Ni$_2$PdFeB$_2$ (Fmm2) by PET-OMat-S (machine-learned potential) (remark: not the ground state) → V/N 9.7 Å³ per atom
YFrSe$_2$ (R-3m) by MS0 → directional harmonic mean hole mass ⟨1/m$_h$*⟩⁻¹ 0.546 m_e
CsI$_2$Cl (R-3m) by r²SCAN0 → calculated VBM–CBM gap 3.14 eV
Ru$_2$TaV$_3$ (P4/mmm) by DFT-LDA → V/N 13.5 Å³ per atom